We ran r2SCAN on AgHf2S4 [Fd-3m] and found that its formation enthalpy is -1.45 eV atom⁻¹.
We ran r2SCAN on Ca2YGa8 [Immm] and found that its formation enthalpy is -0.56 eV atom⁻¹.
We ran r2SCAN+U on NaCa2PuBr8 [P2/m] and found that its formation enthalpy is -2.10 eV atom⁻¹.
When rock-salt barium oxide is calculated with r2SCAN+rVV10, the formation enthalpy is -2.83 eV atom⁻¹. Experiment gives it a formation enthalpy of -133.5 kcal/mol, or -2.895 eV/atom (298 K).
When La4MgFe [Immm] is calculated with r2SCAN, the formation enthalpy is 0.06 eV atom⁻¹.
When Sc4Mg3Pt [P4/mmm] is calculated with r2SCAN, the formation enthalpy is -0.37 eV atom⁻¹.
When U3VSb5 [P63/mcm] is calculated with r2SCAN, the formation enthalpy is -0.60 eV atom⁻¹.
We ran r2SCAN+rVV10 on YBiO2Br2 [P4mm] and found that its formation enthalpy is -2.28 eV atom⁻¹.